HSE predicts that the point defect Ag(La) in cubic lanthanum oxide (space group Ia-3) (24d Wyckoff site with 6 oxygen neighbors, average site–O distance 2.45 Å) (remark: a charge may not be stable) has an emission linewidth at 300 K for electron capture by the -1 charge state of 0.72 eV.
HSE gives the point defect Ru(Mg) in ordered Mg0.25Zn0.75Se (space group P-43m) (atomically ordered alloy) a luminescence band width at 300 K for capture of a hole by the defect with charge -1 of 0.25 eV.
HSE predicts that the point defect Be(Si) in silicon carbodiimide nitride (space group Aea2) has an emission linewidth at 300 K for electron capture by the -1 charge state of 0.65 eV.
DD-RSH-CAM gives the point defect W(Al) in rhombohedral lanthanum aluminate (space group R-3c) a luminescence band width at 300 K for capture of a hole by the defect with charge +2 of 0.77 eV.
DD-RSH-CAM gives the point defect Nb(Ga) in ordered Ga0.25Al0.75P (space group P-43m) (atomically ordered alloy) an emission linewidth at 300 K for electron capture by the +1 charge state of 0.24 eV.
HSE gives the point defect Mo(Mg) in ordered Mg0.5Zn0.5Se (space group P-4m2) (atomically ordered alloy) a luminescence band width at 300 K for capture of a hole by the defect with charge 0 of 0.35 eV.
DD-RSH-CAM gives the point defect Fe(Zr) in ordered Hf0.5Zr0.5O2 (space group P-1) (atomically ordered alloy) (remark: this method missed its lab check on levels) a luminescence band width at 300 K for capture of a hole by the defect with charge -2 of 0.70 eV.
DD-RSH-CAM predicts that the point defect Rh(Sc) in cubic scandium oxide (site 8a, first coordination shell 6 × O, average site–O distance 2.12 Å) has a luminescence band width at 300 K for capture of a hole by the defect with charge -1 of 0.82 eV.